{"compound": "ordered Mg0.4Cd0.2Zn0.4S", "space_group": "I-4m2, no. 119", "system": "(001) plane strained biaxially by +1.5%", "method": "r²SCAN", "remark": "without LO-TO splitting", "highest Γ-point phonon frequency [cm⁻¹]": 404}
{"compound": "SeIBr", "space_group": "P1, no. 1", "method": "HSE06+D3(BJ)", "highest phonon frequency at q = 0 for the cell used in the calculation [cm⁻¹]": 279.6}
{"compound": "Ti6WO12", "space_group": "R-3, no. 148", "method": "vdW-DF-cx", "remark": "doubtful: it includes the strain energy of another functional's geometry", "E_f [eV/atom]": -2.99}
{"compound": "In5GaSb6", "space_group": "P31m, no. 157", "method": "r2SCANh", "computed bandgap [eV]": 0.37}
{"compound": "Li4BaSr3P4", "space_group": "C2/m", "method": "PBEsol", "transverse elastic wave velocity in the polycrystal [km/s]": 3.254, "Debye temperature from elastic wave velocities [K]": 379.3}
{"compound": "HfTi3O8", "space_group": "C222", "method": "r2SCAN+D3(BJ)-ATM", "E_f [eV/atom]": -3.44}
{"compound": "Mg2ScCu", "space_group": "P4mm, no. 99", "method": "r²SCAN", "ab-plane electron-phonon resistivity at 300 K [micro-ohm cm]": 10.42, "phonon-limited electrical resistivity ρ_c at 300 K [micro-ohm cm]": 12.53, "electron-phonon coupling parameter": 0.284, "conduction-electron mean free path at 300 K [nm]": 10.71}
{"compound": "TaBrCl", "space_group": "P3m1, no. 156", "method": "rVV10", "remark": "doubtful: the cells may be in different spin or electronic states, so their differences needn't come from the stated change", "minimum optical phonon frequency ω_min at the Γ point (imaginary modes negative) [cm⁻¹]": 128.8}
{"compound": "HfTa3Pt8", "space_group": "Immm", "method": "PBEsol", "E_f [eV/atom]": -0.83}
{"compound": "NaLiSrBr4", "space_group": "Cm", "method": "PBEsol", "G_VRH [GPa]": 4.90, "E_VRH [GPa]": 12.99, "highest phonon frequency at q = 0 for the cell used in the calculation [cm⁻¹]": 285.5, "Poisson's ratio from the Hill-averaged bulk and shear moduli": 0.327, "polycrystalline P-wave velocity [km/s]": 2.368, "transverse elastic wave velocity in the polycrystal [km/s]": 1.201}
{"compound": "CaMg2Ag2", "space_group": "I4/mmm, no. 139", "method": "PBEsol+D3", "DOS near E_F (about ±0.2 eV) [states/eV per atom]": 0.492}
{"compound": "NaLa2InTe4", "space_group": "P2/m, no. 10", "method": "r²SCAN", "remark": "doubtful", "m_e* [mₑ]": 0.59}